a Si vacancy near the interface of SiO2 on 4H-SiC(11-20), 3.8 Å into the 4H-SiC from interface 2, at a site bonded to 4 C; HSE06 hybrid DFT (remark: one site in one model; this method missed its lab check); vertical (-2 → -3) level relative to the valence band maximum of 4H-SiC: 3.20 eV; Franck-Condon shift in the final state of the -2 → -3 charge transition: 0.38 eV; vertical (-3 → -2) level relative to the valence band maximum of 4H-SiC: 2.45 eV; Franck-Condon shift in the final state of the -3 → -2 charge transition: 0.36 eV; ΔQ (-2/-3): 0.9 amu^½ Å